First-principles data

crystal  symmetry  case  functional  remark  result  experiment
Cu3AsS4  P-43m  neutral K interstitial, 32-atom cell, from the pure elements  HSE  doubtful: it includes the strain energy of another functional's geometry  formation energy E_f 1.7 eV  -
barium metatitanate  C222₁, #20  -  r²SCAN-L  -  calculated widest DOS gap near the Fermi level E_F 2.233 eV; calculated HOMO-LUMO energy gap ΔE_HL 2.233 eV  BaTiO3 (P4mm): band gap 3.4 eV (bulk)
Zn₂SrP₂  P-3m1, #164  (11-20) facet, 6.1 Å film  HSE  -  average nearest-neighbour interatomic distance 2.518 angstrom; height difference between the highest and lowest nuclei in the film 4.285 angstrom; minimum nearest-neighbour distance 2.375 angstrom  -
InAu₃Cu₅  Imm2, #44  -  SOGGA  -  E_f 0.0 eV per atom  -
Pt₂FeW  I4/mmm, #139  -  EAM (force field)  -  C44 86.78 GPa; Poisson's ratio (Hill) 0.414; speed of sound (longitudinal, polycrystalline) 4.028 km/s; polycrystalline transverse sound velocity 1.540 km/s; Debye temperature Θ_D from the average sound velocity 213.1 K  -
Sn₃VSSe₇  Cm, #8  -  rVV10  -  avg. interlayer spacing 5.935 angstrom  -
corundum-type diindium trioxide  -  (0001) facet, 9.7 Å film  r²SCAN  -  electron affinity (EA) 4.6 eV  In2O3 (Ia-3): electron affinity 4.45 eV
SnAu₂Sr₃  P4/mmm, #123  (101) facet, 10.8 Å film  SOGGA  doubtful: it includes the strain energy of another functional's geometry  surface energy σ 0.8 J m⁻²  -
Ba3MgAg2  P4/mmm  Cu substituting for Ag, 1 in 8  GGA-PBEsol  -  N(E) within ~0.4 eV of E_F 0.880 states/eV per atom  -
CsKMg2SbAs  Imm2  -  HSE  -  bulk elastic modulus 18 GPa  -
La3P2S  P-3m1  neutral P-on-S antisite, 54-atom cell, from the pure elements  r²SCAN  -  formation energy E_f 1.4 eV  -
Sn₂Pb₂MgS₅  R3m, #160  -  mBEEF  -  calculated bandgap energy 0.3 eV  -
Ga₄CuAg  P4/mmm, #123  Ag-site Mg (Mg_Ag), 1 in 4  HSE  doubtful: it includes the strain energy of another functional's geometry  energy of substitution 0.3 eV  -
V₂NbC  Cmcm, #63  -  r²SCAN  -  E_f -0.5 eV per atom  -
Al₂Au₇Mg  I4/mmm, #139  (110) facet, 8.5 Å film  vdW-DF3-opt1  -  N(E) within ~0.2 eV of E_F 0.286 states/eV per atom  -
germylpotassium  P2₁/m, #11  Ge-site Sb (Sb_Ge), 1 in 6  HSE  doubtful: two programs disagree under PBEsol  total magnetic moment per cell 1 μ_B  -
Pt₇Hf  I4/mmm, #139  (100) facet, 9.9 Å film  r²SCAN  -  surface energy σ 2.2 J m⁻²  -
W₃HfC₄  C2/m, #12  -  GGA-PBEsol  -  N(E) within ~0.2 eV of E_F 0.340 states/eV per atom; G_VRH 193.2 GPa; Young's modulus E in the Hill approximation 487.3 GPa; Poisson's ratio (Hill) 0.262; speed of sound (longitudinal, polycrystalline) 6.290 km/s; polycrystalline transverse sound velocity 3.574 km/s  -
Pb4SnS4Se  Imm2  -  GGA-PBEsol  -  mean atomic volume 26 Å³ per atom  -
GaInO₃ II  -  Ga-site vanadium, 1 in 6  HSE  doubtful: it includes the strain energy of another functional's geometry  energy of substitution -1.6 eV  -
CdHgSSe  Pm  Bi substituting for Cd (site 1 of 2), 1 in 8  r²SCAN  -  lattice constant a 6.981 angstrom; lattice parameter b 4.305 angstrom; length of lattice vector c 7.498 angstrom; mean dopant–neighbour distance over the 4 closest atoms 2.781 angstrom; change in average atomic volume 2.734 %  -
ReKF₆  Fm-3m, #225  -  r²SCAN  -  mean atomic volume 23 Å³ per atom  -
Pb4SSe2Te  P-1  neutral S vacancy, 32-atom cell  r²SCAN  -  average outward displacement of the defect's nearest neighbors -0.007 angstrom; max. displacement of host atoms 0.071 angstrom  -
La3Pd2Sn4  C2/m  (010) surface, 4.7 Å film  vdW-DF-cx  -  N(E) within ~0.2 eV of E_F 0.565 states/eV per atom  -
GaTi₂Ge₃  -  (010)-oriented slab, about 11 Å thick (on the ordered crystal's own axes), with Hf for the outermost Ti  GGA-PBEsol  -  N(E) within ~0.2 eV of E_F 0.592 states/eV per atom  -
As2OS2  P1  neutral O vacancy (site 2 of 2), 30-atom cell  DFT-LDA  -  calculated widest DOS gap near the Fermi level E_F 0.855 eV; calculated HOMO-LUMO energy gap ΔE_HL 0.855 eV  -
AgBSe₂  I-42d, #122  (110) facet, 10.0 Å film  r²SCAN  -  electron affinity (EA) 3.7 eV  -
AlAg  P6₃/m, #176  -  r²SCAN  doubtful: the k-mesh, or the interpolation on it, may be too coarse  average nearest-neighbour interatomic distance 2.651 angstrom; minimum nearest-neighbour distance 2.651 angstrom  -
CuAgY  I4mm, #107  (110) facet, 7.5 Å film  HSE  -  calculated bandgap energy 0.0 eV  -
magnesium monosulfide  P4₂/mnm, #136  S-site As (As_S), 1 in 16  DD-r²SCANH  -  calculated HOMO-LUMO energy gap ΔE_HL 2.657 eV; total magnetic moment per cell 1 μ_B; largest on-site spin moment 0.361 μ_B  -
Lu3Au3Sb4  I-43d  Hf substituting for Lu, 1 in 12  HSE  -  calculated widest DOS gap near the Fermi level E_F 0.849 eV; calculated HOMO-LUMO energy gap ΔE_HL 0.000 eV  -
elemental tantalum  Im-3m, #229  (311) facet, 4.5 Å film  GGA-PBEsol  -  N(E) within ~0.2 eV of E_F 1.324 states/eV per atom  -